1. rhombohedral TiMo₃ (space group R3̄m): MACE-MPA-0 (machine-learned potential) average volume per atom 15.9 Å³ per atom